tetragonal vanadium antimonate (space group P$\bar{4}$2$_1$m) was studied in HSE06, where its calculated band gap equals 2.23 eV.